Computed values

O2 adsorbed on Ru(0001) precovered with 1.3 (Cp) per nm², 1.59 nm² cell by rev-vdW-DF2 (remark: this method missed its lab check on clean surfaces; an adsorbed state may be short-lived; it may split as it lands) -> E<sub>ads</sub> (negative if bound) -2.37 eV
AlCl3 adsorbed on clean Si(100)-(2×2), primitive cell, buckled dimers, coverage 0.85 per nm², intact by RPA+rSE@PBEsol//r²SCAN+rVV10 (remark: not checked against measurements; counts from the monomer, though the vapour can be largely dimers) -> adsorption energy E<sub>ads</sub> (negative = exothermic) -2.11 eV
trisilylamine adsorbed on fluorinated monoclinic HfO2(001), with 7.6 bridging F per nm², molecularly adsorbed at 0.95 per nm² by r²SCAN+rVV10 (remark: not checked against measurements; one of several forms of this termination; the surface is metastable, as it has a lower form; at best metastable, as a reacted form is lower in r2SCAN+rVV10) -> adsorption energy E<sub>ads</sub> (negative = exothermic) -1.00 eV
SiMe3Cl adsorbed on dried amorphous SiO2, with strained, exposed Si and 1.4 free OH per nm², coverage 0.69 per nm², intact by RPBE-D3//r²SCAN+rVV10 (remark: the same calculation in r2SCAN+rVV10 missed its lab check; one small patch, and a learned potential made the glass; the surface is metastable, as it has a lower form) -> adsorption energy E<sub>ads</sub> (negative = exothermic) -0.66 eV
HfBr4 adsorbed on bare Mo(110), coverage 0.89 per nm², intact by vdW-DF2 (remark: the same calculation in r2SCAN+rVV10 missed its lab check; partly dissociated, with a bond stretched by over 18%) -> adsorption energy E<sub>ads</sub> (negative = exothermic) -2.05 eV
TaF<sub>5</sub> on hydroxylated α-Al<sub>2</sub>O<sub>3</sub>(0001) with 15.3 bridging OH per nm², molecularly adsorbed at 0.73 per nm² by RPBE-D3//r²SCAN+rVV10 (remark: not checked against measurements; counts from the monomer, though the vapour can be largely dimers; a bond of the surface opens) -> adsorption energy E<sub>ads</sub> (negative = exothermic) -1.66 eV
HF on a β-Si<sub>3</sub>N<sub>4</sub>(0001) substrate with NH<sub>2</sub> and NH areal densities of 6.0 and 6.0 nm⁻², respectively, molecularly adsorbed at 0.67 per nm² by CCSD(T)-corrected RPA+rSE//r²SCAN+rVV10 (remark: not checked against measurements) -> adsorption energy E<sub>ads</sub> (negative = exothermic) -0.63 eV
cyclo[CH<sub>2</sub>CH<sub>2</sub>CH<sub>2</sub>CH<sub>2</sub>CH<sub>2</sub>]/MoSi<sub>2</sub>(10-11) (hexagonal, Si termination) by rev-vdW-DF2 (remark: this method missed its lab check) -> E<sub>ads</sub> (negative if bound) -0.44 eV, formation energy referenced to gas-phase CH<sub>4</sub> and H<sub>2</sub> 3.02 eV